First-principles data

Formula, Symmetry, Case, Theory, Remark, Result
Ca2BiF, P4/nmm, "(100) surface, 11.6 Å film", hybrid DFT (HSE06), -, mean distance to the nearest neighbour 2.556 Å; distance between the film's outermost nuclei 9.899 Å; shortest distance between two atoms 2.277 Å
Zr3Pd2NiAl3, P-62m, -, MACE-MPA-0 (machine-learned potential), doubtful: it relaxed to a cell whose proportions differ from the given one's by over 8%, shear modulus (Hill average) 37.89 GPa; Young's modulus (Hill average) 103.3 GPa; elastic constant C11 174.9 GPa; elastic constant C12 92.71 GPa; elastic constant C13 115.7 GPa; elastic constant C33 134.0 GPa